DFT results

At the r²SCAN+rVV10 level, the surface obtained from clean α-Al₂O₃(11̄02) by exchanging 6.6 O/nm² for 2 Br apiece (periodic surface cell, 1.22 nm² in area) (remark: a rebuilt layer, which a real surface needn't reach) shows a valence band edge of the top half of the slab, referenced to the vacuum level of -7.13 eV and a conduction band edge of the slab's upper half on the absolute (vacuum) scale of -2.97 eV.
According to r²SCAN+rVV10, reconstructed hydroxylated tetragonal SrTiO₃(001) with SrO termination, μ2-OH bridging two Sr plus lattice OH, after adsorption of 3.3 HF/nm² (periodic surface cell, 1.21 nm² in area) has a valence band edge of the top half of the slab, referenced to the vacuum level of -5.46 eV and a conduction band edge of the slab's upper half on the absolute (vacuum) scale of -2.87 eV.
According to HSE06//r²SCAN+rVV10, GaN(0001) having three Ga–NH₂ and one Ga–NH₃ per four top-layer Ga atoms, with 5.7 Ga–NH₂ per nm² then converted to Ga–Br (periodic surface cell, 1.05 nm² in area) (remark: a rebuilt layer, which a real surface needn't reach; the polar slab has an unscreened field) has a valence band edge of the top half of the slab, referenced to the vacuum level of -7.33 eV and a conduction band edge of the slab's upper half on the absolute (vacuum) scale of -3.36 eV.
According to r²SCAN+rVV10, fluorinated anatase TiO2(101), with 5.2 terminal F and 5.2 bridging F per nm², after adsorbing 6.9 HF per nm² (periodic surface cell, 1.16 nm² in area) (remark: a rebuilt layer, which a real surface needn't reach) has a valence band edge of the top half of the slab, referenced to the vacuum level of -9.32 eV and a conduction band edge of the slab's upper half on the absolute (vacuum) scale of -6.46 eV.